SnCl<sub>2</sub>O<sub>3</sub>S<sub>2</sub> in P3<sub>1</sub>21, #152 was studied in TM, where its mean electron mass equals 1.04 m_e.

SrV2O5 in Pmmn was studied in r²SCAN (remark: doubtful), where its mean electron mass equals 2.13 m_e.

Within SOGGA11, Rb2CdGeSe4 in I-4 (+1.5% shear strain between [100] and [001]) is found to have a mean electron mass of 0.71 m_e.

Within revTPSS, Ag<sub>3</sub>P in Pm-3m, #221 is found to have a mean electron mass of 0.28 m_e.